compound  system  theory  remark  Bader charge of K at the migration saddle point [e]  transition-state total magnetic moment for migration [μ_B]  K nearest-neighbor distance at the top of the migration barrier [Å]  strain energy of the glass at the transition state of migration [eV]
potassium interstitial in amorphous Ta3N5  q = +1, mean over supercells  r²SCAN  a learned potential made the glass  0.72  0.0  2.25  3.59